DFT results

A vacancy on C's site in 4H-SiC (P63mc) (4H polytype, quasi-cubic (k) C site, charge +2, no free-carrier scattering, averaged over directions) was studied in r2SCAN + T-matrix and Boltzmann transport (remark: this method missed its lab check on dopants that give free carriers; the defect's scattering is probably a little low; rough, as it's largely extrapolated to long waves; a lower structure may have been missed; this charge state may not be the stable one), where its lattice thermal conductivity (LTC) with 1 × 10^21 defects/cm^3 at room temperature equals 78.0 W m-1 K-1.